## tetragonal SbSO (I4/mmm, no. 139), ε_[110] = +2%, uniaxial
PET-MAD-S 1.6 (machine-learned potential) results
remark: without LO-TO splitting
highest optical phonon frequency at Γ: 529 1/cm

## cubic YZrLi2 (Fm-3m, no. 225), fixed YZrZn2 cell
TM results
remark: doubtful
average band velocity magnitude at E_F: 2.373 10⁵ m/s

## Bi2VSbO8 (I-4)
r2SCAN+D3(BJ)-ATM results
average ε_∞: 5.899
static refractive index n(0) averaged over directions: 2.429
double refraction (n_e − n_o): -0.100

## cubic LiCuS (F-43m, no. 216)
r2SCAN results
hole effective mass (harmonic mean over directions): 0.542 mₑ

## cubic Ba2ZrPdO6 (Fm-3m, no. 225)
mBEEF results
volume: 14 Å³/atom

## tetragonal ordered Mg0.5Hg0.5Se (I-42d, no. 122)
HSE06 results
volume: 28 Å³/atom

## trigonal Cd2Al2Se3Te2 (P-3m1, no. 164), fixed Mg2Al2Se3Te2 cell
rVV10 results
lowest optical phonon frequency at Γ (imaginary shown as negative): 28.08 1/cm

## trigonal ordered CdS0.5Se0.5 (P3m1, no. 156)
HSE06 results
remark: doubtful: it includes the strain energy of another functional's geometry
formation energy from the elements: -0.7 eV atom⁻¹

## tetragonal RuZnGa2 (P4/mmm, no. 123)
PET-OMAD-S (machine-learned potential) results
remark: doubtful: it relaxed to a cell whose proportions differ from the given one's by over 8%
formation energy from the elements: -0.1 eV atom⁻¹

## Ba5Au2O8 (I4/mmm)
MACE-MPA-0 (machine-learned potential) results
volume: 18 Å³/atom

## orthorhombic ordered Mg0.25Cd0.75S0.5Te0.5 (Fmm2, no. 42)
MACE-MPA-0+D3(BJ) (machine-learned potential) results
volume: 29 Å³/atom

## hexagonal ordered Ta0.5Nb0.5C (P-6m2, no. 187)
PBEsol results
volume: 13 Å³/atom

## rhombohedral FeCN2 (R-3m, no. 166)
PET-OMat-S (machine-learned potential) results
elastic tensor component C44: 30.16 GPa
max. Γ phonon freq. (computed cell): 2009 1/cm
ν (Hill average): 0.315
polycrystalline longitudinal sound velocity: 6.346 km s⁻¹
polycrystalline transverse sound velocity: 3.300 km s⁻¹
elastic Debye temperature θ_D: 499.4 K

## monoclinic CaNbSbO6 (Cm, no. 8)
MACE-MPA-0 (machine-learned potential) results
B_0: 82 GPa

## monoclinic Cu2ZnICl3 (Cm, no. 8)
HSE06 results
volume: 25 Å³/atom

## rhombohedral ordered Ga0.5Al0.5N (R-3m, no. 166), at 4 GPa
HSE06 results
calculated band-gap energy: 3.9 eV

## cubic NiAu7 (Fm-3m, no. 225)
LAK results
volume: 18 Å³/atom

## orthorhombic Mo2Nb2CN3 (Pmm2, no. 25)
PET-OMat-S (machine-learned potential) results
lowest optical phonon frequency at Γ (imaginary shown as negative): 143.2 1/cm

## monoclinic K4AuBr2Cl (P2/m, no. 10)
r2SCAN results
remark: without LO-TO splitting
highest optical phonon frequency at Γ: 150 1/cm

## tetragonal TaZnBi (I4/mmm, no. 139)
PBEsol results
elastic tensor component C33: 105.0 GPa
elastic tensor component C44: 40.89 GPa
ν (Hill average): 0.322
polycrystalline longitudinal sound velocity: 3.317 km s⁻¹
polycrystalline transverse sound velocity: 1.699 km s⁻¹
elastic Debye temperature θ_D: 207.6 K

## Zn5Se3Te2 (R3m)
PBEsol results
lowest optical phonon frequency at Γ (imaginary shown as negative): 31.41 1/cm
average lattice thermal conductivity at 300 K: 9.938 W/(m K)
κ_L (⊥ c, 300 K): 10.80 W/(m K)
mean κ_lat of the monoisotopic crystal at T = 300 K: 10.35 W/(m K)

## V2NbMo (P4/mmm)
PBEsol results
lowest optical phonon frequency at Γ (imaginary shown as negative): 122.3 1/cm

## tetragonal Cu2ZnGeTe4 (I-4, no. 82), +1% biaxial strain parallel to (110)
PET-OMat-S (machine-learned potential) results
volume: 28 Å³/atom

## trigonal Cd3Mg3S2Se4 (P-3m1, no. 164)
PET-OMat-S (machine-learned potential) results
remark: without LO-TO splitting
highest optical phonon frequency at Γ: 313 1/cm